Computed values

harmonic transition-state theory on rev-vdW-DF2 gives the reaction H2* → 2 H* on Ru(0001) precovered with 0.6 cymene per nm² (1.59 nm² cell, cymene: p-cymene) (remark: this method missed its lab check on clean surfaces' barriers) a log10 of the reverse rate coefficient in s⁻¹ per surface site at 300 °C, for unit coverages of the reacting species of 7.9 and a log10 of the unblocked reaction probability per gas-surface encounter at 300 °C (no blocking by the layer) of 0.0.
rev-vdW-DF2 gives Ir(CH3C(O)CHC(CH2)O)(acac) adsorbed on Si-terminated IrSi(011) (axes b < a < c) (acac: acetylacetonate) a net Bader charge of the adsorbate of -3.01 e, an adsorption-induced work function shift Δφ for a surface area of 1.57 nm² per adsorbate of -0.71 eV and a highest harmonic wavenumber of the adsorbate of 3065 1/cm.
optB88-vdW//rev-vdW-DF2 gives the reaction Al(CH3)3* + MoO2Br2* → Al(CH3)3Br* + MoO2Br* on Mo(110) (remark: this method puts whole depositions too far uphill; an adsorbate has partly split; a pose with a barely broken bond is lower) a reaction energy with each species adsorbed separately of 0.85 eV.
harmonic transition-state theory on r2SCAN+rVV10//rev-vdW-DF2 gives the reaction O2* → 2 O* on Rh(211) precovered with 16.9 O per nm² (1.07 nm² cell) (remark: the same calculation in rev-vdW-DF2 missed its lab check on clean surfaces' barriers; the layer has a lower arrangement that the search missed; the surface itself rearranges; the energy of spin polarization is rev-vdW-DF2's; may include a further rebuilding of the surface; the layer is metastable; any barrier to entering the layer is left out; the slab's lower magnetic state isn't used) a log10 of the unblocked reaction probability per gas-surface encounter at 300 °C (no blocking by the layer) of 0.0.